rhombohedral RaBaSe2 (space group R-3m, rhombohedral) by HSE06 (remark: without LO-TO splitting) → ω_max(Γ) 134 cm⁻¹
monoclinic In2Te (space group C2/m, monoclinic) by r2SCAN (remark: doubtful; without LO-TO splitting) → ω_max(Γ) 109 cm⁻¹